[r2SCAN+rVV10] C8H12Cl2N6O4 in C2/c: average volume per atom = 9.0 A^3/atom